According to HSE06@PBE, the CaMgF4 (010) surface (Cmmm, #65) (t_film = 14.3 Å) has a theoretical smallest direct gap of 8.035 eV.